Computed values

| formula | space group | system | method | EA [eV] |
|---|---|---|---|---|
| ordered In₀.₆Al₀.₄P₀.₈Sb₀.₂ | Cm, monoclinic | (010) surface plane, 4.1 Å thin film | GGA-PBE | 3.92 |